r²SCAN predicts that an O atom (neighbours Ga at 1.94 Å (which has 4 O), Zn at 1.98 Å (5 O), In at 2.16 Å (6 O), In at 2.17 Å (6 O); 2.43 Å from the defect) at interstitial H (charge -1; as H on metal; nearest metals Ga at 1.6 Å, Zn at 1.8 Å, Ga at 2.9 Å, In at 3.0 Å and Ga at 3.2 Å) in amorphous InGaZnO4 (a-InGaZnO4) (remark: not checked against measurements; a learned potential made the glass; usually not the lowest form at this charge; without the cell's charged background, about 0.2 eV higher per unit of positive charge; with the core hole its sign may differ) has an O 1s XPS binding energy shift (initial-state approximation) referenced to the mean of all O sites in the defect-free film of 0.02 eV and an initial-state O 1s core-level binding energy shift relative to the same atom in the defect-free structure of -0.62 eV.